Compound; Space group; Case; Method; Remark; Result; expt.
P2 S3 Zr3; P-62m; uniaxially strained by -1.5% along [0001]; LAK; -; density of states within about 0.2 eV of the Fermi level 0.141 states/eV per atom; -
TaIrCo2; P4/mmm; at 15 GPa; LDA (VWN); -; "density of states within about 0.2 eV of the Fermi level 0.764 states/eV per atom; mean Fermi velocity 3.350 10⁵ m/s"; -
Mn3 N1 V1; Pm-3m; -; PBE; doubtful; density of states within about 0.2 eV of the Fermi level 0.658 states/eV per atom; -
In1 Sb1; Pmmn; -; revPBE+D3(BJ); -; "density of states within about 0.2 eV of the Fermi level 0.569 states/eV per atom; mean Fermi velocity 8.267 10⁵ m/s"; -
T′-Pr2CuO4; I4/mmm; at 7.5 GPa; PBE; -; "density of states within about 0.2 eV of the Fermi level 1.647 states/eV per atom; spin polarisation near the Fermi level 95.53 %; largest spin moment on one atom 1.690 μB"; Pr2CuO4 (I4/mmm) at ambient pressure: ordered moment 0.4 μB (for Cu, neutron scattering)
FeB-type HfSi; Pnma; -; LDA; -; density of states within about 0.2 eV of the Fermi level 0.220 states/eV per atom; -
Cr1 N3 Ti1 W1; P3m1; at a pressure of 6 GPa; PBEsol; -; "density of states within about 0.2 eV of the Fermi level 0.407 states/eV per atom; spin polarisation near the Fermi level -21.10 %; largest spin moment on one atom 2.011 μB"; -
Fe1 Mn1 Ni1 Pt1; P4mm; (110) biaxial strain, ε = -2.4%; LDA; -; "density of states within about 0.2 eV of the Fermi level 0.994 states/eV per atom; mean Fermi velocity 2.827 10⁵ m/s; spin polarisation near the Fermi level -25.53 %; largest spin moment on one atom 3.125 μB"; -
VW3; Cmmm; -; WC; -; density of states within about 0.2 eV of the Fermi level 0.473 states/eV per atom; -
Cu3 Ni1; R-3m; -; PBE; -; "density of states within about 0.2 eV of the Fermi level 0.535 states/eV per atom; mean Fermi velocity 5.299 10⁵ m/s"; -
Mo2GaC MAX phase; P63/mmc; -3.6% biaxial strain in the (11-20) plane, other dimensions held; PBEsol; -; "density of states within about 0.2 eV of the Fermi level 0.508 states/eV per atom; energy relative to the unstrained cell 58.94 meV/atom; mean in-plane stress, positive in tension -21.84 GPa"; -
C5 Hf2 Nb2 V1; R3m; -; PBE; -; density of states within about 0.2 eV of the Fermi level 0.343 states/eV per atom; -
Al2 Co1 Rh1; P4/mmm; [100] axis strained by +1.5%, remaining dimensions unchanged; SCAN; -; "density of states within about 0.2 eV of the Fermi level 0.342 states/eV per atom; mean Fermi velocity 3.689 10⁵ m/s"; -
Ni1 P1 Pd1; P-62m; -; PBE; -; density of states within about 0.2 eV of the Fermi level 0.662 states/eV per atom; -
Hf1 N3 Nb1 Ru1; Imm2; at a pressure of 16 GPa; MS2; -; density of states within about 0.2 eV of the Fermi level 0.279 states/eV per atom; -
Co1 Ni1 Si1 Sn1; P4mm; at the lattice parameters of CoNiGeSi; LDA; doubtful; density of states within about 0.2 eV of the Fermi level 0.447 states/eV per atom; -
Fe2Co2Pt; R3m; -; AM05; -; "density of states within about 0.2 eV of the Fermi level 1.176 states/eV per atom; spin polarisation near the Fermi level -71.81 %; largest spin moment on one atom 2.763 μB"; -
CsNS; Amm2; -; r²SCAN; -; "density of states within about 0.2 eV of the Fermi level 0.923 states/eV per atom; mean Fermi velocity 2.993 10⁵ m/s"; -
Ni1 Pt1 Si1; F-43m; -; vdW-DF2; -; "density of states within about 0.2 eV of the Fermi level 0.512 states/eV per atom; mean Fermi velocity 5.722 10⁵ m/s"; -
Ge2 Ni1 Ru1; Pmc2_1; (001) biaxial strain, ε = +2.4%; PBEsol; -; "density of states within about 0.2 eV of the Fermi level 0.282 states/eV per atom; energy relative to the unstrained cell 12.09 meV/atom; mean in-plane stress, positive in tension 5.825 GPa"; -
P; Cmce; -; optB86b-vdW; -; density of states within about 0.2 eV of the Fermi level 0.028 states/eV per atom; -
Zr4BNS2; P-3m1; -; PBEsol; doubtful; density of states within about 0.2 eV of the Fermi level 0.154 states/eV per atom; -
O6 Pb2 Ru1 Ta1; Fm-3m; -; PBE; -; "density of states within about 0.2 eV of the Fermi level 0.332 states/eV per atom; spin polarisation near the Fermi level -81.53 %; largest spin moment on one atom 0.759 μB"; -
Ga2 N1 Sb1; P3m1; -; PBE; -; density of states within about 0.2 eV of the Fermi level 0.378 states/eV per atom; -